DFT results

crystal & case & functional & remark & result \\
\hline
unsupported (-111) nanosheet comprising 6 cationic layers of m-HfO2 (P21/c) & with 2 H2O taken up on each face, doped with 2 N for O and 1 O vacancy per 44 Å² cell, dopants in the middle layers & r2SCAN on r2SCAN+rVV10 geometries & not checked against measurements; sensitive to the arrangement of H & magnitude of the change on doping in the vacuum-level step 0.31 eV \\
a free-standing (0001) film of 7 cation layers cut from wurtzite (P63mc) ZnO & 2×2 cell, with 2 × (OH⁻ added on the positive face and H⁺ added on the negative face), doped with 1 In for Zn and 1 N for O per 36 Å² cell, dopants in the outermost cation layer at the polarization's negative face & PBEsol on r2SCAN+rVV10 geometries & the same calculation in r2SCAN+rVV10 missed its lab check & segregation energy from the film's middle (negative if favorable) -1.029 eV per In \\